Calculated properties

Sc2AuAg [P4/mmm]
functional: MACE-MPA-0 (machine-learned potential)
lowest optical-branch frequency at the BZ center (negative for an imaginary mode): 66.28 cm⁻¹